First-principles data

formula	system	method	remark	Mo 3d5/2 core-level binding energy relative to E_F (calibrated against one experimental peak) [eV]	Mo 3d5/2 chemical shift referenced to the substrate's own Mo 3d5/2 line [eV]
Mo(110), with half a layer of O in threefold hollows (2×1)	surface Mo atom (bonded to 2 O and 10 Mo, and to Cl of the adsorbate; 1.1 Å below the adsorbate-free surface's top heavy atom) beside intact adsorbed AlMe2Cl, coverage 0.89 per nm²	PBEsol ΔSCF on r2SCAN+rVV10 geometries	its lab check passed, but had no case like this; at best metastable, as a reacted form is lower	228.29	0.39